Computed values

LDA run on Zr3Ti3Al2Si (P-62m) finished: DOS within ~0.2 eV of E_F = 1.261 states/eV per atom